| Crystal | System | Method | Remark | Result |
|---|---|---|---|---|
| Ru(0001) with 1 ML of H in fcc sites | surface Ru atom (bonded to 2 H and 9 Ru, and to C of the adsorbate; 0.1 Å above the adsorbate-free surface's top heavy atom) beside reacted 3-hexyne (turned into C6H11 (with H from the slab, on H and Ru)), coverage 0.99 per nm² | RPBE ΔSCF on r2SCAN+rVV10 geometries | its lab check passed, but had no case like this; other products may be lower | core-level Ru 3d5/2 binding energy (from the Fermi level, calibrated to one measured line) 279.85 eV; core-level Ru 3d5/2 binding-energy shift (relative to the substrate's own line) -0.14 eV |
| clean (110) surface of RuAl | surface Ru atom (bonded to H, 6 Al and 4 Ru, and to C and Al of the adsorbate; 0.2 Å above the adsorbate-free surface's top heavy atom) beside intact adsorbed AlEt3, coverage 1.00 per nm² | PBEsol ΔSCF on r2SCAN+rVV10 geometries | its lab check passed, but had no case like this; its calibration, in a metal, may not carry over | core-level Ru 3d5/2 binding energy (from the Fermi level, calibrated to one measured line) 278.85 eV |
| clean (010) face of orthorhombic NiSi (Pnma, shortest axis b) | Ru atom (bonded to 4 O, and to Ni of the surface) of intact adsorbed RuO4, coverage 0.89 per nm² | PBEsol ΔSCF on r2SCAN+rVV10 geometries | its lab check passed, but had no case like this; the thin slab distorts; the surface is metastable, as it has a lower form; partly dissociated, with a bond stretched by over 18%; its calibration, in a metal, may not carry over; at best metastable, as a reacted form is lower; about the mean of a spin-split line; less sure for a transition metal in a compound | core-level Ru 3d5/2 binding energy (from the Fermi level, calibrated to one measured line) 280.69 eV |
| (2×1)-reconstructed Si(100) surface with one Si–OH and one Si–H per dimer, all Si–OH on the same side of the row | Ru atom (in O3Ru; bonded to 3 O, and to Si of the surface) of reacted RuO4 (split into O2Ru (on Si) and 2 × O (on Si)), coverage 0.85 per nm² | HSE06 ΔSCF on r2SCAN+rVV10 geometries | its lab check passed, but had no case like this; its calibration, in a metal, may not carry over; other products may be lower; less sure, as electrons probably drifted into a level that the hole pulls down; less sure for a transition metal in a compound | core-level Ru 3d5/2 binding energy (from the vacuum level of the adsorbate-free surface, calibrated to one measured line) 283.81 eV |
| gaseous tricarbonyl(1,3-cyclohexadiene)ruthenium (Ru(chd)(CO)3) | Ru atom (bonded to 7 C), isolated molecule | r2SCAN ΔSCF on r2SCAN+rVV10 geometries | its lab check passed, but lacked some of these elements; its calibration, in a metal, may not carry over; less sure for a transition metal in a compound | core-level Ru 3d5/2 binding energy (from the vacuum level, calibrated to one measured line) 287.41 eV |